DFT results

With ωB97M-V//ωB97X-D3(BJ), we obtain for the gas-phase dissociation RuCp(SiH3)(CO)⁻ (rearranged) → Ru(SiH3)(CO) + Cp⁻ (remark: not checked against measurements) a dissociation energy at 0 K of 3.81 eV.

With ωB97M-V//ωB97X-D3(BJ), we obtain for anion dissociation (SnH₂F⁻ → SnHF⁻ + H, gas phase) (remark: not checked against measurements) a dissociation energy at 0 K of 2.75 eV.

With ωB97M-V//ωB97X-D3(BJ), we obtain for the gas-phase dissociation BH3(thf)⁺ → BH3⁺ + THF (thf: tetrahydrofuran) (remark: not checked against measurements) a dissociation energy at 0 K of 4.17 eV.

With ωB97M-V//ωB97X-D3(BJ), we obtain for the gas-phase dissociation SiCl3(NHtBu)⁻ → SiCl2(NHtBu) + Cl⁻ (remark: not checked against measurements) a dissociation energy at 0 K of 1.45 eV.

Calculations on anion dissociation (TeO₂F₂⁻ → TeOF₂⁻ + O, gas phase) with ωB97M-V//ωB97X-D3(BJ) (remark: not checked against measurements; unsure, as CCSD(T) disagrees) yield a dissociation energy at 0 K of 3.00 eV.

Calculations on the reaction YOBr⁺(g) → YO(g) + Br⁺(g) with ωB97M-V//ωB97X-D3(BJ) (remark: not checked against measurements) yield a dissociation energy at 0 K of 6.98 eV.

Calculations on the gas-phase dissociation TeH(iPr)⁻ (in loosely held pieces) → Te(iPr) + H⁻ with ωB97M-V//ωB97X-D3(BJ) (remark: not checked against measurements; a structure keeps a stray imaginary mode) yield a dissociation energy at 0 K of 2.06 eV.

With ωB97M-V//ωB97X-D3(BJ), we obtain for the gas-phase dissociation GeCpCl3⁺ → GeCl3⁺ + Cp (remark: not checked against measurements) a dissociation energy at 0 K of 2.50 eV.

Calculations on the gas-phase dissociation tBu-dad⁻ → (CH3)3CNCHCHNC(CH2)(CH3)2⁻ (rearranged) + H (parent molecule: 1,4-di-tert-butyl-1,4-diazabutadiene) with ωB97M-V//ωB97X-D3(BJ) (remark: not checked against measurements) yield a dissociation energy at 0 K of 2.65 eV.

Calculations on the gas-phase dissociation InMeF(dmp)⁻ (rearranged) → InMeF + dmp⁻ (dmp: 3-dimethylaminopropyl) with ωB97M-V//ωB97X-D3(BJ) (remark: not checked against measurements; the ion is at best metastable; a dipole-bound anion wouldn't show in this basis) yield a dissociation energy at 0 K of 3.20 eV.

With ωB97M-V//ωB97X-D3(BJ), we obtain for the gas-phase dissociation SiH(NHMe)⁺ → SiH⁺ + NHMe (remark: not checked against measurements) a dissociation energy at 0 K of 3.81 eV.

Calculations on the gas-phase dissociation Nb(O)Me3⁻ → NbMe3⁻ + O with ωB97M-V//ωB97X-D3(BJ) (remark: not checked against measurements) yield a dissociation energy at 0 K of 7.97 eV.

With ωB97M-V//ωB97X-D3(BJ), we obtain for formation of the ScCl₂⁻ product ion from gas-phase ScCl₂(SH)⁻ by SH loss (remark: not checked against measurements) a dissociation energy at 0 K of 4.08 eV.

Calculations on the gas-phase dissociation Nb(O)Me2⁻ → Nb(O)Me⁻ + CH3 with ωB97M-V//ωB97X-D3(BJ) (remark: not checked against measurements; a ground state's spin is unsure) yield a dissociation energy at 0 K of 3.05 eV.

Calculations on the gas-phase dissociation FeMe2⁺ → FeMe⁺ + CH3 with ωB97M-V//ωB97X-D3(BJ) (remark: not checked against measurements) yield a dissociation energy at 0 K of 1.79 eV.

With ωB97M-V//ωB97X-D3(BJ), we obtain for the gas-phase dissociation GeH2(OMe)⁻ → GeH(OMe) + H⁻ (remark: not checked against measurements) a dissociation energy at 0 K of 2.79 eV.

Calculations on anion dissociation (CHF₂CF₂⁻ → C₂F₄⁻ + H, gas phase) (parent molecule: 1,1,2,2-tetrafluoroethyl radical) with ωB97M-V//ωB97X-D3(BJ) (remark: not checked against measurements) yield a dissociation energy at 0 K of 3.77 eV.

With ωB97M-V//ωB97X-D3(BJ), we obtain for the gas-phase dissociation SH(NEt2)⁻ (in loosely held pieces) → S(NEt2)⁻ + H (remark: not checked against measurements) a dissociation energy at 0 K of 1.85 eV.

Calculations on the gas-phase dissociation FeCl⁻ → Fe + Cl⁻ with ωB97M-V//ωB97X-D3(BJ) (remark: not checked against measurements) yield a dissociation energy at 0 K of 1.51 eV.

Calculations on the gas-phase dissociation SiMe3I⁻ (in loosely held pieces) → SiMe2I + CH3⁻ with ωB97M-V//ωB97X-D3(BJ) (remark: not checked against measurements; the ion is at best metastable; a dipole-bound anion wouldn't show in this basis) yield a dissociation energy at 0 K of 3.67 eV.

Calculations on the gas-phase dissociation TeHBr⁺ → TeBr + H⁺ with ωB97M-V//ωB97X-D3(BJ) (remark: not checked against measurements) yield a dissociation energy at 0 K of 7.22 eV.

With ωB97M-V//ωB97X-D3(BJ), we obtain for the gas-phase dissociation MoO(NMe2)⁻ → MoO⁻ + NMe2 (remark: not checked against measurements; a ground state's spin is unsure) a dissociation energy at 0 K of 3.24 eV.

With ωB97M-V//ωB97X-D3(BJ), we obtain for loss of NH₃⁺ from gaseous SiCl₃(NH₃)⁺ to leave neutral SiCl₃ (remark: not checked against measurements) a dissociation energy at 0 K of 5.22 eV.

With ωB97M-V//ωB97X-D3(BJ), we obtain for the gas-phase dissociation Sn(tBu)(NMe2)3⁻ → Sn(tBu)(NMe2)2⁻ + NMe2 (remark: not checked against measurements) a dissociation energy at 0 K of 0.54 eV.